Calculated properties

HSE gives ZrPo in P6₃/mmc (uniaxially strained by +1.5% along [1-100]) (remark: doubtful) a mean Fermi velocity ⟨vF⟩ of 4.176 10⁵ m/s.
r2SCAN+rVV10 gives PTe in Cmcm (remark: doubtful) a mean Fermi velocity ⟨vF⟩ of 10.82 10⁵ m/s.
DFT-LDA gives TaW2Cu in Fm-3m (remark: doubtful) a mean Fermi velocity ⟨vF⟩ of 2.546 10⁵ m/s.
r²SCAN predicts that BaZrPI in R3m has a mean Fermi velocity ⟨vF⟩ of 1.660 10⁵ m/s.
GGA-PBEsol gives NbAu₂ in P6/mmm (under biaxial strain of -4.5% in the (11-20) plane, other dimensions fixed) (remark: doubtful) a mean Fermi velocity ⟨vF⟩ of 6.232 10⁵ m/s.
r2SCAN-L predicts that Cu3Au-type VPt₃ (remark: doubtful) has a mean Fermi velocity ⟨vF⟩ of 2.505 10⁵ m/s.
r²SCAN gives scandium bismuthide in Pm-3m (remark: doubtful) a mean Fermi velocity ⟨vF⟩ of 2.875 10⁵ m/s.
WC predicts that MgSn in Pm-3m (remark: doubtful) has a mean Fermi velocity ⟨vF⟩ of 13.05 10⁵ m/s.